Within r2SCAN meta-GGA, Ga3SiO6 (space group R-3, rhombohedral) (remark: only rough, in a semimetal) is found to have a principal plasma energy ratio ħω_p,mid/ħω_p,max of 0.90.